Simulation summary

a collision-limit estimate on ωB97M-V//PBE0-D3(BJ) gives the gas-phase reaction MoO2Br2 → MoOBr2 + O (remark: not checked against measurements; unsure, as CCSD(T) disagrees) a log10(k∞,max/s⁻¹) at 200 °C of -43.3, a log10(k∞,max/s⁻¹) at 300 °C of -32.6 and a log10(k∞,max/s⁻¹) at 400 °C of -25.1.

a collision-limit estimate on r2SCAN-D4//PBE0-D3(BJ) predicts that the gas-phase reaction BaMe2 → BaMe + Me (remark: not checked against measurements) has a log10(k∞,max/s⁻¹) at 200 °C of -4.2, a log10(k∞,max/s⁻¹) at 300 °C of -0.6 and a log10(k∞,max/s⁻¹) at 400 °C of 1.9.

a collision-limit estimate on ωB97M-V//PBE0-D3(BJ) gives the gas-phase reaction SnF3(OH) → SnF3 + OH (remark: not checked against measurements) a log10(k∞,max/s⁻¹) at 200 °C of -21.8, a log10(k∞,max/s⁻¹) at 300 °C of -14.9 and a log10(k∞,max/s⁻¹) at 400 °C of -10.2.

a collision-limit estimate on ωB97M-V//PBE0-D3(BJ) gives the gas-phase reaction Zr(iBu)(NMe2)3 → Zr(NMe2)3 + iBu (remark: not checked against measurements) a log10(k∞,max/s⁻¹) at 200 °C of -12.9, a log10(k∞,max/s⁻¹) at 300 °C of -7.1 and a log10(k∞,max/s⁻¹) at 400 °C of -3.0.

a collision-limit estimate on CCSD(T)//PBE0-D3(BJ) predicts that the gas-phase reaction Si(OMe)3(StBu) → Si(OMe)3 + StBu (remark: not checked against measurements) has a log10(k∞,max/s⁻¹) at 200 °C of -23.5, a log10(k∞,max/s⁻¹) at 300 °C of -15.8 and a log10(k∞,max/s⁻¹) at 400 °C of -10.5.

a collision-limit estimate on ωB97M-V//PBE0-D3(BJ) predicts that the gas-phase reaction TeMe(hmds) → TeMe + hmds (hmds: bis(trimethylsilyl)amido) (remark: not checked against measurements; spin-orbit coupling is treated only roughly) has a log10(k∞,max/s⁻¹) at 200 °C of -6.1, a log10(k∞,max/s⁻¹) at 300 °C of -1.6 and a log10(k∞,max/s⁻¹) at 400 °C of 1.5.

a collision-limit estimate on ωB97M-V//PBE0-D3(BJ) gives the gas-phase reaction Mo(NMe2)4 → Mo(NMe2)3 + NMe2 (remark: not checked against measurements) a log10(k∞,max/s⁻¹) at 200 °C of -11.0, a log10(k∞,max/s⁻¹) at 300 °C of -5.5 and a log10(k∞,max/s⁻¹) at 400 °C of -1.6.

a collision-limit estimate on ωB97M-V//PBE0-D3(BJ) predicts that the gas-phase reaction Fe(thd)2 → Fe(thd) + thd (thd: 2,2,6,6-tetramethyl-3,5-heptanedionato) (remark: not checked against measurements; a ground state's spin is unsure) has a log10(k∞,max/s⁻¹) at 200 °C of -31.7, a log10(k∞,max/s⁻¹) at 300 °C of -22.3 and a log10(k∞,max/s⁻¹) at 400 °C of -15.7.

a collision-limit estimate on ωB97M-V//PBE0-D3(BJ) predicts that the gas-phase reaction SbMe3 → SbMe2 + Me (remark: not checked against measurements) has a log10(k∞,max/s⁻¹) at 200 °C of -9.0, a log10(k∞,max/s⁻¹) at 300 °C of -4.3 and a log10(k∞,max/s⁻¹) at 400 °C of -0.9.

a collision-limit estimate on PBE0-D3(BJ) predicts that the gas-phase reaction Ga(NEtMe)3 → Ga(NEtMe)2 + NEtMe (remark: not checked against measurements) has a log10(k∞,max/s⁻¹) at 200 °C of -11.2, a log10(k∞,max/s⁻¹) at 300 °C of -5.6 and a log10(k∞,max/s⁻¹) at 400 °C of -1.7.

a collision-limit estimate on PBE0-D3(BJ) predicts that the gas-phase reaction SnH3(iBu) → SnH3 + iBu (remark: not checked against measurements) has a log10(k∞,max/s⁻¹) at 200 °C of -10.4, a log10(k∞,max/s⁻¹) at 300 °C of -5.3 and a log10(k∞,max/s⁻¹) at 400 °C of -1.7.

a collision-limit estimate on CCSD(T)//PBE0-D3(BJ) predicts that the gas-phase reaction SnMe3(dmp) → SnMe3 + dmp (dmp: 3-dimethylaminopropyl) (remark: not checked against measurements) has a log10(k∞,max/s⁻¹) at 200 °C of -11.6, a log10(k∞,max/s⁻¹) at 300 °C of -5.9 and a log10(k∞,max/s⁻¹) at 400 °C of -2.0.

a collision-limit estimate on r2SCAN-D4//PBE0-D3(BJ) predicts that the gas-phase reaction LaCp2(hmds) → LaCp2 + hmds (hmds: bis(trimethylsilyl)amido) (remark: not checked against measurements) has a log10(k∞,max/s⁻¹) at 200 °C of -27.6, a log10(k∞,max/s⁻¹) at 300 °C of -19.1 and a log10(k∞,max/s⁻¹) at 400 °C of -13.1.

a collision-limit estimate on r2SCAN-D4//PBE0-D3(BJ) gives the gas-phase reaction Hf(hmds)(OMe)3 → Hf(OMe)3 + hmds (hmds: bis(trimethylsilyl)amido) (remark: not checked against measurements) a log10(k∞,max/s⁻¹) at 200 °C of -26.3, a log10(k∞,max/s⁻¹) at 300 °C of -17.8 and a log10(k∞,max/s⁻¹) at 400 °C of -11.8.

a collision-limit estimate on ωB97M-V//PBE0-D3(BJ) gives the gas-phase reaction GeCpMe3 → GeMe3 + Cp (remark: not checked against measurements) a log10(k∞,max/s⁻¹) at 200 °C of -10.2, a log10(k∞,max/s⁻¹) at 300 °C of -5.0 and a log10(k∞,max/s⁻¹) at 400 °C of -1.3.

a collision-limit estimate on PBE0-D3(BJ) gives the gas-phase reaction SiMe3(NH2) → SiMe2(NH2) + Me (remark: not checked against measurements) a log10(k∞,max/s⁻¹) at 200 °C of -22.1, a log10(k∞,max/s⁻¹) at 300 °C of -15.0 and a log10(k∞,max/s⁻¹) at 400 °C of -10.1.

a collision-limit estimate on r2SCAN-D4//PBE0-D3(BJ) gives the gas-phase reaction [YI3]2 → 2 YI3 (remark: not checked against measurements) a log10(k∞,max/s⁻¹) at 200 °C of -1.7, a log10(k∞,max/s⁻¹) at 300 °C of 1.9 and a log10(k∞,max/s⁻¹) at 400 °C of 4.5.

a collision-limit estimate on CCSD(T)//PBE0-D3(BJ) gives the gas-phase reaction [CuEt]2 → 2 CuEt (remark: not checked against measurements; the dimer is a loose pair) a log10(k∞,max/s⁻¹) at 200 °C of 2.5, a log10(k∞,max/s⁻¹) at 300 °C of 5.3 and a log10(k∞,max/s⁻¹) at 400 °C of 7.3.

a collision-limit estimate on ωB97M(2)//PBE0-D3(BJ) gives the gas-phase reaction [HfCl4]2 → 2 HfCl4 (remark: not checked against measurements) a log10(k∞,max/s⁻¹) at 200 °C of 12.9.

a collision-limit estimate on ωB97M(2)//PBE0-D3(BJ) predicts that the gas-phase reaction GeF4(NH2Me) → GeF4 + MeNH2 (remark: not checked against measurements) has a log10(k∞,max/s⁻¹) at 200 °C of 8.4, a log10(k∞,max/s⁻¹) at 300 °C of 10.0 and a log10(k∞,max/s⁻¹) at 400 °C of 11.1.

a collision-limit estimate on PBE0-D3(BJ) predicts that the gas-phase reaction [PbF2]2 → 2 PbF2 (remark: not checked against measurements) has a log10(k∞,max/s⁻¹) at 200 °C of -0.3, a log10(k∞,max/s⁻¹) at 300 °C of 2.9 and a log10(k∞,max/s⁻¹) at 400 °C of 5.2.

a collision-limit estimate on PBE0-D3(BJ) predicts that the gas-phase reaction GeH3(NEtMe) → GeH3 + NEtMe (remark: not checked against measurements) has a log10(k∞,max/s⁻¹) at 200 °C of -11.9, a log10(k∞,max/s⁻¹) at 300 °C of -6.6 and a log10(k∞,max/s⁻¹) at 400 °C of -2.9.

a collision-limit estimate on r2SCAN-D4//PBE0-D3(BJ) gives the gas-phase reaction LaEtCl2 → LaCl2 + Et (remark: not checked against measurements) a log10(k∞,max/s⁻¹) at 200 °C of -8.7, a log10(k∞,max/s⁻¹) at 300 °C of -3.8 and a log10(k∞,max/s⁻¹) at 400 °C of -0.4.

a collision-limit estimate on CCSD(T)//PBE0-D3(BJ) gives the gas-phase reaction Ge(NH2)(NMe2)3 → Ge(NMe2)3 + NH2 (remark: not checked against measurements) a log10(k∞,max/s⁻¹) at 200 °C of -21.3, a log10(k∞,max/s⁻¹) at 300 °C of -14.3 and a log10(k∞,max/s⁻¹) at 400 °C of -9.5.